r2SCAN ΔSCF gives Mg on Ga's site next to interstitial Li in wurtzite GaN (P63mc) (charge 0, atom: Mg with 4 N at 1.96 to 2.11 Å and 1 Li at 2.30 Å, part of the defect) (remark: such values missed their lab check, which had only other elements; the frozen core may make Mg's shifts 10 to 20% too large) a Mg 2p binding energy minus that of magnesium substituting for gallium in charge state -1 of 0.65 eV, an initial-state component of the Mg 2p XPS chemical shift, referenced to magnesium substituting for gallium in the -1 charge state of 0.71 eV and a final-state component of the Mg 2p CLS (vs. Mg_Ga with q = -1) of -0.06 eV. r2SCAN predicts that substitutional palladium on an zirconium site in a-Zr41Si11N48 (avg. over sites) (remark: not checked against measurements; a learned potential made the glass; other atoms move most in some hops; some hops don't start from their lowest state; sites were chosen for an easy hop of the host's atom) has a hopping barrier to a neighbouring vacant Zr site of 0.65 eV. HSE06 (partly with r2SCAN force constants) + T-matrix and Boltzmann transport gives S on As's site in cubic BAs (F-43m) (neutral, 1 unpaired electron, 1e20 defects/cm³) (remark: the same calculation in r2SCAN missed its lab check; leaves out scattering by the defect's spin or reorientation; from a small supercell, whose images affect the defect strongly; the force constants are rough) a decrease in the lattice contribution to the thermal conductivity at 300 K of 89 % and an additional thermal resistivity at 300 K of 5.1 m K/kW. optB88-vdW//rev-vdW-DF2 predicts that ligand loss from adsorbed Rh(cyclo[C(CHCH3)CHCHCHCH])(chd) to give Rh(chd)* and cyclo[C(CHCH3)CHCHCHCH]* on Rh(100) (chd: 1,3-cyclohexadiene) (remark: this method puts whole depositions too far uphill; a bond is so stretched that an adsorbate may be little more than its pieces; an adsorbate's ring lies on the surface, and has nearly left its metal) has a surface reaction energy ΔE, each adsorbate in its own cell of -0.19 eV. ωB97M-V/C-PCM//B3LYP-D4 gives In-O scission by HOAc (aqueous, In2O3 modeled as the cluster In(OH)2(H2O)-OIn(OH)2(H2O)) (3 additional explicit water molecules, 1 M etchant, pathway in which the metal first binds the incoming group) (remark: this method missed its lab check; the change with temperature is unreliable; the metal has fewer neighbors than in many solids, so may react far more easily than its film; the metal may hold too few waters; ωB97M-V's barriers on metals are below measured ones; forms with a further bridge, which can be much lower, were left out) a log₁₀(k_TST/s⁻¹) per bond (80 °C, [etchant] = 1 M) of 6.8. rev-vdW-DF2 predicts that SiH2Cl2 on the Co/Si-terminated (100) facet of CoSi after preadsorption of 1.9 Cp rings per nm² (in-plane cell area 1.56 nm²) has a net QTAIM charge on the adsorbate of -0.33 e, a work function change upon adsorption, ΔΦ of 0.26 eV and a highest harmonic vibrational frequency of the adsorbate of 2121 cm-1. rev-vdW-DF2//r2SCAN+rVV10 gives the etch step *TaOCl2 + *Cl → TaOCl3(g) (the Ta is an adatom, and takes Cl from the terrace) on Ta(110) with 0.8 Cl/nm² on the terrace (surface area of 1.23 nm² per cell) (remark: not checked against measurements) a ΔE to the separated products of 4.57 eV, a ΔE to the adsorbed final state, prior to desorption of 0.53 eV, an energy of the desorbed gaseous product relative to its adsorbed state of 4.04 eV, a ΔE_rxn with the product adsorbed in its lowest-energy form found of 0.33 eV and a desorption energy of the gaseous product from its lowest adsorbed form found of 4.24 eV. G0W0@r2SCAN + r2SCAN relaxation energies gives yttrium on the carbon site in Si2CN4 (Aea2) (remark: an unsure finite-size correction; less sure for a partly filled d or f shell; the host's gap may be too narrow; a doubtful quasiparticle; not converged with the cell's size; not checked against measurements) a (3+/2+) thermodynamic transition level above the valence band edge of 1.71 eV. rev-vdW-DF2 gives the reaction Al(CH3)3* → Al(CH3)2* + CH3* on Al/Ni-terminated NiAl(110) precovered with 3.0 (EtCp) per nm² (in-plane cell area 1.64 nm²) (remark: the saddle has no imaginary mode on a rigid slab; the layer rearranges into a higher form than its reference, and a lower one may exist) an Al-C bond length in the transition state (breaking bond) of 3.11 Å, a net Bader charge of the adsorbate at the transition state of 0.22 e and a ZPE(TS) − ZPE(reactant state) of 0.00 eV. HSE06 predicts that nickel on the titanium site in tetragonal TiPbO3 (remark: this charge state isn't settled) has a shortest Ni–O separation, defect charge +1 of 1.89 Å, a distance of the Ni atom from the lattice site, charge +1 of 0.21 Å, a shortest Ni–O separation, defect charge -1 of 1.80 Å, a distance of the Ni atom from the lattice site, charge -1 of 0.02 Å, a shortest Ni–O separation, defect charge -2 of 1.99 Å and a distance of the Ni atom from the lattice site, charge -2 of 0.02 Å. r2SCAN predicts that an O atom (bonded to 2 Ga and 1 Zn; 2.83 Å from the defect) at an O vacancy with one H 3.9 Å away (charge -1; as H on metal; the missing O was bonded to 1 In and 2 Ga; the metals nearest to the vacant site are In at 1.4 Å, Ga at 1.7 Å, Zn at 2.2 Å, Ga at 2.8 Å and Zn at 3.6 Å) in In-Ga-Zn oxide (amorphous, 1:2:1 metal atomic ratio) (remark: not checked against measurements; a learned potential made the glass; metals trap two of the electrons, and in HSE06 such forms are almost never as stable as charge +1; without the cell's charged background, about 0.2 eV higher per unit of positive charge; with the core hole its sign may differ) has an O 1s XPS binding energy shift (initial-state approximation) referenced to the mean of all O sites in the defect-free film of -0.08 eV and an O 1s BE shift (initial state only, same atom, defective minus pristine) of -0.30 eV. r2SCAN gives ZrSi2 (Cmcm) (C49 (axes c < a < b), relaxed uniaxial tension in the [010] direction) a length of the most stretched Zr–Si bond at 12.5% tensile strain of 3.204 Å, a length of the most stretched Zr–Si bond at 15% tensile strain of 3.264 Å, a length of the most stretched Zr–Si bond at 17.5% tensile strain of 3.333 Å, a length of the most stretched Zr–Si bond at 20% tensile strain of 3.419 Å and a length of the most stretched Zr–Si bond at 22.5% tensile strain of 3.508 Å.